Simulation summary

We ran HSE06 hybrid DFT on a pair made of tin on the gallium site and a vacant gallium site in GaN (in its lowest form at each charge) (remark: not checked against measurements) and found that its transition level above the valence band top at a hydrostatic volume change of -1.5% (0/-1) is 1.561 eV, its transition level above the valence band top at a hydrostatic volume change of +1.5% (0/-1) is 1.567 eV, its transition level above the valence band top at -2% biaxial strain in the (001) plane (0/-1) is 1.528 eV, its transition level above the valence band top at +2% biaxial strain in the (001) plane (0/-1) is 1.461 eV, its transition level above the valence band top at -1% strain under uniaxial stress along [100] in the most favourable orientation (0/-1) is 1.513 eV and its transition level above the valence band top at +1% strain under uniaxial stress along [100] in the most favourable orientation (0/-1) is 1.520 eV.
When a pair made of fluorine on the oxygen site and titanium on the hafnium site in HfZrO4 [#7] (an ordered alloy, in its lowest form at each charge) is calculated with HSE06 hybrid DFT (remark: the supercell may bias an open shell's anisotropy; its two charges lie on unlike sites or axes; not checked against measurements), the transition level above the valence band top at a hydrostatic volume change of -1.5% (+1/0) is 3.426 eV, the transition level above the valence band top at a hydrostatic volume change of +1.5% (+1/0) is 3.328 eV, the transition level above the valence band top at -2% biaxial strain in the (001) plane (+1/0) is 3.435 eV, the transition level above the valence band top at +2% biaxial strain in the (001) plane (+1/0) is 3.351 eV, the transition level above the valence band top at -1% strain under uniaxial stress along [100] (+1/0) is 3.342 eV and the transition level above the valence band top at +1% strain under uniaxial stress along [100] (+1/0) is 3.405 eV.
When a pair made of fluorine on the oxygen site and yttrium on the zirconium site in zircon (ZrSiO4) (in its lowest form at each charge) is calculated with HSE06 hybrid DFT (remark: the supercell may bias an open shell's anisotropy; not checked against measurements), the transition level above the valence band top at a hydrostatic volume change of -1.5% (+1/0) is 0.002 eV, the transition level above the valence band top at a hydrostatic volume change of +1.5% (+1/0) is 0.044 eV, the transition level above the valence band top at +2% biaxial strain in the (001) plane (+1/0) is 0.065 eV, the transition level above the valence band top at -1% strain under uniaxial stress along [100] in the most favourable orientation (+1/0) is 0.027 eV and the transition level above the valence band top at +1% strain under uniaxial stress along [100] in the most favourable orientation (+1/0) is 0.039 eV.